DFT results

formula  symmetry  functional  remark  formation enthalpy [eV atom⁻¹]
ordered MnAl1.5Ga1.5  P2/m  r2SCAN  doubtful: it includes the strain energy of another functional's geometry  -0.11
Mo2VSe2Te4  P3m1  rVV10  -  -0.31
ZrFe2Si2  I4/mmm  AM05  doubtful: it includes the strain energy of another functional's geometry  -0.77
PtHfGe  P-62m  WC  doubtful: it includes the strain energy of another functional's geometry  -0.90